r2SCAN shifted to the HSE06 gap gives Sn2PdNiHf2 (space group #6) a 589 nm refractive index for polarization 20° off the c-axis of 4.58, a refractive index for 589 nm light polarised at an angle of 10° to the a-axis of 4.57 and an index of refraction for b-polarized light (589 nm) of 4.62.
r2SCAN shifted to the HSE06 gap gives ZnSeO4 (space group #63) a refractive index n along [100] at λ = 589 nm of 1.84, an index of refraction for b-polarized light (589 nm) of 1.84 and a refractive index for 589 nm light polarised parallel to the c-axis of 1.86.
r2SCAN shifted to the HSE06 gap predicts that TiUO5 (space group #15) has a refractive index along a* (λ = 589 nm) of 2.36, an index of refraction for b-polarized light (589 nm) of 2.44 and a refractive index for 589 nm light polarised parallel to the c-axis of 2.49.
r2SCAN shifted to the HSE06 gap gives La2ScRhO6 (space group P21/c) a 589 nm refractive index for polarization 48° off the c-axis of 2.25, a refractive index for 589 nm light polarised at an angle of 13° to the a-axis of 2.26 and an index of refraction for b-polarized light (589 nm) of 2.27.
r2SCAN shifted to the HSE06 gap predicts that TaZn2N3 (space group #36) has a refractive index n along [100] at λ = 589 nm of 2.59, an index of refraction for b-polarized light (589 nm) of 2.51 and a refractive index for 589 nm light polarised parallel to the c-axis of 2.52.
r2SCAN+U+rVV10 shifted to the HSE06 gap predicts that V3IBr7 (space group #8) has a refractive index for 589 nm light polarised at an angle of 26° to the a-axis of 2.03, an index of refraction for b-polarized light (589 nm) of 2.10 and a 589 nm refractive index for polarization 26° off the c-axis of 2.27.
r2SCAN shifted to the HSE06 gap predicts that SnSi2S6 (space group #15) has a refractive index at 589 nm nearly normal to the ab plane of 2.39, an index of refraction for b-polarized light (589 nm) of 2.45 and a refractive index for 589 nm light polarised at an angle of 4° to the a-axis of 2.54.
r2SCAN+rVV10 shifted to the HSE06 gap gives C12H13N2O8V (space group #2) a refractive index at 589 nm nearly normal to the bc plane of 1.64, a 589 nm refractive index for polarization 18° off the c-axis of 1.90 and a n(589 nm) at 32° from the b axis of 1.92.
r2SCAN shifted to the HSE06 gap predicts that Th4CmO10 (space group #139) has an ordinary refractive index at 589 nm of 2.18 and a refractive index for 589 nm light polarised parallel to the c-axis of 2.24.
r2SCAN shifted to the HSE06 gap predicts that Al2AuCuO4 (space group #187) has an ordinary refractive index at 589 nm of 2.97 and a refractive index for 589 nm light polarised parallel to the c-axis of 2.26.
r2SCAN+rVV10 shifted to the HSE06 gap predicts that PuSr2CsCl8 (space group #47) has a refractive index n along [100] at λ = 589 nm of 1.68, an index of refraction for b-polarized light (589 nm) of 1.70 and a refractive index for 589 nm light polarised parallel to the c-axis of 1.69.
r2SCAN shifted to the HSE06 gap predicts that Tl2CaSnO6 (space group R3) has an ordinary refractive index at 589 nm of 2.43 and a refractive index for 589 nm light polarised parallel to the c-axis of 2.36.